AcPtInSn2 (space group P4/nmm) by r²SCAN => ΔE_f -0.74 eV per atom
Na4MgMo3O12 (space group Ia-3) by r²SCAN => mass density 3.67 g/cm3, energy above the convex hull of competing phases 13 meV per atom, energy of cohesion 5.15 eV per atom
W Σ5(310) with two B by PBE => GB energy -2.16 J m-2, Rice–Wang embrittling potency -0.750 eV per solute, energy of segregation of the least tightly bound solute -4.31 eV, expansion normal to the grain boundary 0.463 angstrom
(110)-oriented Tl2AlSe2Br surface (space group Cccm, No. 66) by r2SCAN+rVV10 => VBM depth below vacuum 5.59 eV
IrSe2 (space group C2/m, No. 12) by r²SCAN => net spin moment 0.00 μB/atom
NaPa9 (space group C2/m, No. 12) by r²SCAN => mass density 13.90 g/cm3, energy above the convex hull of competing phases 54 meV per atom, energy of cohesion 5.79 eV per atom, DOS at E_F 1.99 per eV per atom
TiNiBi (space group F-43m, No. 216) by r2SCAN+rVV10 => maximum magnetic moment on an individual atom 0.65 Bohr magnetons, μ_0M 0.00 T, absolute DOS spin polarization at E_F 0.0 %, energy advantage of parallel spin alignment over the best alternative arrangement -23 meV per magnetic atom
LiYS2 (space group R-3m) by r2SCAN+rVV10 => net spin moment 0.00 μB/atom